At the DFT (r2SCAN) level, ZrMg₄N₄ (P1̄) shows a lattice thermal conductivity along the most conductive direction at room temperature (BTE, r2SCAN) of 7.83 W m-1 K-1.
According to DFT (r2SCAN), a (102)-oriented YGdH₂O₂ surface (I4̄2d) has a surface energy σ of 1.08 J/m2.
At the DFT (PBEsol) level, a (100)-oriented IrRhSc₂ surface (P4/mmm) shows a surface energy σ of 1.96 J/m2.
At the r2SCANh level, V₂Cu₅O₈ (P1̄) shows a theoretical minimum direct energy gap of 0.79 eV, a density of 4.81 g/cm3 and a decomposition energy ΔEd (compound minus competing phases) of 38 meV/atom.
According to r2SCANh, of the electrons alone, at long wavelengths, LaBiAl2O6 (R3) has a birefringence of 0.046 and a refractive index of 2.195.
At the DFT (r2SCAN) level, Zn₂SiO₄-II (temperature: 300) shows a κL,c(300 K) from DFT (r2SCAN) + phonon BTE of 10.93 W m-1 K-1 and a κ_lat/α_linear (r2SCAN, 300 K) of 4.61 MW/m.
At the r2SCAN+rVV10 level, a (010)-oriented Be₃TeSe₂ surface (Cc) shows a surface energy σ of 0.60 J/m2.
According to hybrid DFT (HSE06), Nb₂PbO₆ (P3̄1m) has a theoretical E_gap of 3.27 eV.
At the r2SCAN, for the best-conducting or the mean polarisation level, Ba7Bi6InO21 (R-3) shows an energy ħω_pl of the lowest plasma resonance (highest-conductivity or mean polarisation) of 1.69 eV.
According to r2SCAN+rVV10, Sn₂Sr₄Se₉ (Pbam) has a compression modulus of 40 GPa.
At the G₀W₀@PBEsol level, B2 ZnCu (start: PBEsol) shows a τe at 2 eV (G₀W₀, PBEsol starting point) of 22.4 fs, an electron inelastic mean free path at 2 eV (G0W0 on top of PBEsol) of 23.6 nm, a G0W0/PBEsol hot-hole lifetime at 2 eV of 15.8 fs, a hot-hole inelastic scattering length at 2 eV by G0W0 starting from PBEsol of 10.0 nm and an electron inelastic mean free path at 5 eV (G0W0 on top of PBEsol) of 6.0 nm.
According to r2SCAN's bands fitted to HSE06's (with spin-orbit coupling), InZnHgCuTe₄ (I4̄) (temperature: 900, bands: hse06, carriers: holes, doping: 19) has a HSE06 band gap of the underlying bands, including spin–orbit coupling of 0.75 eV.
At the phonons alone in r2SCAN, at 300 K level, Be₁₄Pd₂CoLi (P3m1) (spin-orbit: if heavy) shows a phonon-limited electrical resistivity at room temperature of 17.54 micro-ohm cm and an electronic mean free path ℓ at room temperature from r²SCAN, with any spin–orbit coupling correction included of 10.0 nm.
According to hybrid DFT (HSE06), Pt₃MgO₆ (Cmmm) has a theoretical minimum direct energy gap of 1.41 eV, a density of 10.60 g/cm3 and a decomposition energy ΔEd (compound minus competing phases) of -50 meV/atom.
At the DFT (r2SCAN) level, BeScSi (P6₃/mmc) shows a G of 90 GPa and a modulus of elasticity of 209 GPa.
At the DFT (r2SCAN) level, Pt₄Pd₃Ti (I4/mmm) shows a formation energy of -0.49 eV/atom.